DFT results

At the DFT (r2SCAN) level, Al4Co5 in I4/mmm (remark: doubtful: the cell is unstable against strain in DFT) shows a second-order elastic constant C44 of 138.8 GPa, a Poisson's ratio (Voigt–Reuss–Hill average) of 0.247, a longitudinal sound speed in the polycrystalline material of 6.804 km s⁻¹, a transverse sound velocity vt of the polycrystalline aggregate of 3.942 km s⁻¹ and a Debye temperature from elastic constants of 568.9 K.
At the DFT-PBEsol level, cubic Ba2UCoS6 in No. 225 shows a second-order elastic constant C44 of 30.31 GPa, a highest spin moment of any atom of 0.612 μ_B, a Poisson's ratio (Voigt–Reuss–Hill average) of 0.357, a longitudinal sound speed in the polycrystalline material of 4.489 km s⁻¹, a transverse sound velocity vt of the polycrystalline aggregate of 2.116 km s⁻¹ and a Debye temperature from elastic constants of 253.7 K.
At the SevenNet-l3i5 (machine-learned potential) level, rhombohedral Ru3Cu2 in No. 166 shows a second-order elastic constant C44 of 32.93 GPa, a Poisson's ratio (Voigt–Reuss–Hill average) of 0.381, a longitudinal sound speed in the polycrystalline material of 5.102 km s⁻¹, a transverse sound velocity vt of the polycrystalline aggregate of 2.237 km s⁻¹ and a Debye temperature from elastic constants of 315.1 K.
According to DFT-PBEsol, Ni3AuC in Pm-3m (on the lattice of Ni3AuO) has a second-order elastic constant C44 of 43.96 GPa, a highest spin moment of any atom of 0.174 μ_B, a Poisson's ratio (Voigt–Reuss–Hill average) of 0.371, a longitudinal sound speed in the polycrystalline material of 5.057 km s⁻¹, a transverse sound velocity vt of the polycrystalline aggregate of 2.289 km s⁻¹ and a Debye temperature from elastic constants of 344.6 K.
At the PET-OMat-S (machine-learned potential) level, hexagonal ZrHfGa4 in No. 191 shows a second-order elastic constant C44 of 57.50 GPa, a Poisson's ratio (Voigt–Reuss–Hill average) of 0.328, a longitudinal sound speed in the polycrystalline material of 4.334 km s⁻¹, a transverse sound velocity vt of the polycrystalline aggregate of 2.191 km s⁻¹ and a Debye temperature from elastic constants of 279.9 K.
At the MACE-MPA-0 (machine-learned potential) level, rhombohedral VWTa2C4 in No. 166 shows a second-order elastic constant C44 of 204.8 GPa, a Poisson's ratio (Voigt–Reuss–Hill average) of 0.293, a longitudinal sound speed in the polycrystalline material of 6.678 km s⁻¹, a transverse sound velocity vt of the polycrystalline aggregate of 3.610 km s⁻¹ and a Debye temperature from elastic constants of 548.1 K.
According to PET-MAD-S 1.6 (machine-learned potential), tetragonal BeCu2TiTe4 in No. 82 has a second-order elastic constant C44 of 18.83 GPa, a Poisson's ratio (Voigt–Reuss–Hill average) of 0.380, a longitudinal sound speed in the polycrystalline material of 3.689 km s⁻¹, a transverse sound velocity vt of the polycrystalline aggregate of 1.626 km s⁻¹ and a Debye temperature from elastic constants of 184.2 K.
At the DFT (LDA) level, cubic Cs2SiH6 in No. 225 shows a second-order elastic constant C44 of 11.16 GPa, a Poisson's ratio (Voigt–Reuss–Hill average) of 0.309, a longitudinal sound speed in the polycrystalline material of 3.213 km s⁻¹, a transverse sound velocity vt of the polycrystalline aggregate of 1.690 km s⁻¹ and a Debye temperature from elastic constants of 226.6 K.
According to DFT-PBEsol, cubic RuPdP in No. 216 has a second-order elastic constant C44 of 59.11 GPa, a Poisson's ratio (Voigt–Reuss–Hill average) of 0.327, a longitudinal sound speed in the polycrystalline material of 6.190 km s⁻¹, a transverse sound velocity vt of the polycrystalline aggregate of 3.136 km s⁻¹ and a Debye temperature from elastic constants of 433.2 K.
At the PET-OMat-S (machine-learned potential) level, tetragonal ZrRu8 in No. 139 shows a second-order elastic constant C44 of 134.0 GPa, a Poisson's ratio (Voigt–Reuss–Hill average) of 0.313, a longitudinal sound speed in the polycrystalline material of 5.787 km s⁻¹, a transverse sound velocity vt of the polycrystalline aggregate of 3.021 km s⁻¹ and a Debye temperature from elastic constants of 410.9 K.
According to PET-OMat-S (machine-learned potential), tetragonal Sc4As2PSe in No. 123 has a second-order elastic constant C44 of 41.24 GPa, a Poisson's ratio (Voigt–Reuss–Hill average) of 0.239, a longitudinal sound speed in the polycrystalline material of 5.982 km s⁻¹, a transverse sound velocity vt of the polycrystalline aggregate of 3.505 km s⁻¹ and a Debye temperature from elastic constants of 425.4 K.
At the EAM (force field) level, hexagonal PdPtFe6 in No. 187 shows a second-order elastic constant C44 of 36.30 GPa, a Poisson's ratio (Voigt–Reuss–Hill average) of 0.378, a longitudinal sound speed in the polycrystalline material of 4.249 km s⁻¹, a transverse sound velocity vt of the polycrystalline aggregate of 1.879 km s⁻¹ and a Debye temperature from elastic constants of 274.4 K.